[r²SCAN ΔSCF on r²SCAN+rVV10 geometries] α-cristobalite SiO2(101) with 4.9 single silanols per nm², C atom (in C6H16O4V; bonded to 3 H and C; one of 4 alike) of the adsorbed product of the step O-VO(OiPr)2* + H2O → O-V(OH)2(OiPr)2* (earlier: VO(OiPr)3 binds at O-H and loses OiPr as iPrOH), coverage 0.61 per nm² (remark: not checked against measurements; the product may have lower forms): core-level C 1s binding-energy shift (relative to C bonded to 3 H and C in gaseous VO(OiPr)3) = -0.17 eV, initial-state part of the C 1s shift (relative to C bonded to 3 H and C in gaseous VO(OiPr)3) = 0.51 eV, final-state (screening) part of the C 1s shift (relative to C bonded to 3 H and C in gaseous VO(OiPr)3) = -0.68 eV